Computed values

Task: estimate the LDA result for TaNbAsP (space group Pmm2, #25).
Answer: DOS within ~0.2 eV of EF 0.098 states/eV per atom